Task: estimate the RPBE + a Boltzmann size-effect model result for D019 MoRh₃ (orientation-averaged, single crystal, diffuse surface scattering (p = 0)) (remark: not checked against measurements; its bulk resistivity comes from a calculation that missed its lab check).
Answer: 295 K resistivity of a 5 nm-thick film 31.7 μΩ cm, 295 K resistivity of a 10 nm-thick film 26.5 μΩ cm, 295 K resistivity of a 20 nm-thick film 23.7 μΩ cm and 295 K resistivity of a 50 nm-thick film 22.1 μΩ cm

Q: What does PBEsol ΔSCF on r²SCAN+rVV10 geometries give for a surface Al atom (bonded to F and 3 N; 1.7 Å below the adsorbate-free surface's top heavy atom; one of 3 alike) beside reacted AlCl3 (split into AlCl2 (on Al and F) and Cl (on Al)) on AlN(0001) with a 3:4 ratio of adsorbed F to top-layer Al (at a coverage of 1.00/nm²) (remark: its lab check passed, but had no case like this; the slab has an unscreened polarization field; the slab's own field lowers the top's lines by roughly 0.55 eV against the substrate's; its calibration, in a metal, may not carry over; other products may be lower)?
A: The Al 2p3/2 BE (vs. E_vac of the adsorbate-free surface, one-point calibration to experiment) is 79.51 eV.

Task: estimate the r²SCAN+rVV10 result for the reaction Si-H* + BuSH → Si-SBu* + H2 (BuSH = butanethiol) on Si-H-terminated α-cristobalite SiO₂(101) (4.9 groups/nm²) (1.63 nm² periodic slab model).
Answer: q_Bader of the reacting Si atom at the transition state 3.19 e and q_Bader of the reacting S atom at the transition state -0.43 e

Task: estimate the rev-vdW-DF2 result for the phosphorus atom adsorbed on the Al termination of RuAl(100) (1.4 phosphorus atoms per square nanometre, energetically most favourable site).
Answer: Δz of P from the topmost clean-surface atoms (positive outward) 1.45 angstrom, shortest P–Al distance 2.49 angstrom, shortest P–Ru distance 2.79 angstrom and Bader net atomic charge Q(P) -1.70 e

Task: estimate the optB88-vdW//r²SCAN+rVV10 result for the reaction Ru(tmm)(CO)3 → C7H5O3Ru* + H* (by C-H scission; Ru(tmm)(CO)3 = tricarbonyl(trimethylenemethane)ruthenium) at a full inhibitor layer of butylphosphonic acid (bound by BuPO3H2 → PC4H10O3* + ½ H2; 5.7 per nm²), less one molecule per cell, on bare Ru(0001) (1.57 nm² cell) (remark: not checked against measurements; the reference layer relaxed to a lower form; the top may be a constrained point on the way into the layer).
Answer: TS energy relative to separated reactants 1.73 eV and shift of the transition-state energy by the inhibitor, inhibited less uninhibited surface, each at its best site 4.45 eV

Task: estimate the ωB97X-D3(BJ) result for the reactant complex of the gas-phase abstraction MoF5 + H → MoF4 + HF (triplet).
Answer: S − S(separated reactants) at 298 K and 1 bar -59.0 J/(mol K), Hirshfeld fragment charge (first reactant) 0.00 e and α minus β electron population on the first reactant's atoms 1.01

Task: estimate the HSE06 on r²SCAN geometries result for a Zn atom (bonded to 4 O; 3.87 Å from the defect) at an O vacancy (charge 0; the missing O was bonded to 1 In, 2 Ga and 1 Zn; nearest metals Ga at 1.7 Å, Ga at 1.7 Å, Zn at 1.8 Å, In at 2.7 Å and Ga at 3.2 Å) in amorphous In-Ga-Zn oxide (In:Ga:Zn = 1:3:6) (remark: such values missed their lab check; a learned potential made the glass).
Answer: ⁶⁷Zn quadrupolar coupling constant C_Q 23.3 MHz

Q: What does PBEsol give for wurtzite AlN alloyed with Zn and Si at 12.5% and 12.5% of the cation sites, respectively (cell and ions relaxed to zero stress, single Al₃₆Zn₆Si₆N₄₈ SQS cell) (remark: the same calculation in r2SCAN+rVV10 missed its lab check)?
A: The in-plane optical dielectric constant (perpendicular to c) is 4.80 and the ion-clamped dielectric constant parallel to c is 5.04.